Simulation summary

dried amorphous SiO2, with strained, exposed Si and 1.4 free OH per nm², P atom (bonded to 3 H, and to Si of the surface) of intact adsorbed PH3, coverage 0.69 per nm²; PBEsol ΔSCF on r²SCAN+rVV10 geometries (remark: its lab check passed, but had no case like this; one small patch, and a learned potential made the glass; the surface is metastable, as it has a lower form); P 2p3/2 binding energy (referenced to the vacuum level of the adsorbate-free surface, calibrated to one measured line) 138.42 eV